Computed values

According to GGA-PBEsol, Li2ZrN2 in P-3m1 has an εs of 33.9. According to PET-OMat-S (machine-learned potential), HfNbN2 in Pmmn, No. 59 (remark: without LO-TO splitting) has a highest Γ-point phonon frequency of 641 cm⁻¹. At the r²SCAN level, wakefieldite (CeVO4) (remark: doubtful) shows an electronic DOS in a window of about ±0.4 eV centered on the Fermi energy of 0.612 states/eV per atom and a degree of spin polarisation around EF of 92.22 %. At the PET-OMAD-S (machine-learned potential) level, SrTaP2Br in Ima2, No. 46 shows a lowest Γ-point phonon frequency excluding acoustic modes (imaginary reported as negative) of -46.59 cm⁻¹. According to GGA-PBE, LaTiO2S in P4/mmm has an electronic DOS in a window of about ±0.2 eV centered on the Fermi energy of 0.398 states/eV per atom. At the GGA-PBEsol level, a 2D form of CuCl2 shows an electronic DOS in a window of about ±0.2 eV centered on the Fermi energy of 0.968 states/eV per atom and a largest on-site spin moment of 0.000 μ_B. Experimentally, SrTiO3 (Pm-3m) has a Debye temperature of 433 K (oxygen-deficient, n-type). Experimentally, SrTiO3 (perovskite, Pm-3m) has a longitudinal speed of sound of 8.03 km/s (isotropic aggregate) and a transverse speed of sound of 4.77 km/s (isotropic aggregate value). At the rigid-ion Morse (force field) level, SrTiO3 in P4mm, No. 99 (remark: doubtful) shows a polycrystalline longitudinal sound velocity of 7.676 km/s, an isotropic aggregate VS of 4.368 km/s and a Debye temperature from elastic wave velocities of 630.2 K. At the GGA-PBEsol level, SnSi3O8 in Immm, No. 71 (-3% biaxial strain in the (010) plane) shows a d_max from Si to its first coordination shell of 1.888 Å.